Simulation summary

Mo(110) with half a monolayer of O adsorbed at three-fold hollows in a (2×1) pattern, surface Mo atom (bonded to 2 O and 10 Mo, and to Cl of the adsorbate; 1.1 Å below the adsorbate-free surface's top heavy atom) beside reacted SiMe3Cl (split into C3H9Si (on O) and Cl (on Mo)), coverage 0.89 per nm² by r2SCAN+rVV10 (remark: other products may be lower) -> distance from Mo to its nearest bonded O neighbour 2.06 angstrom, longest Mo–O bond length 2.08 angstrom, Mo-Mo bond length (min) 2.70 angstrom, longest Mo–Mo bond length 3.16 angstrom, length of the Mo-Cl bond to the adsorbed species 2.59 angstrom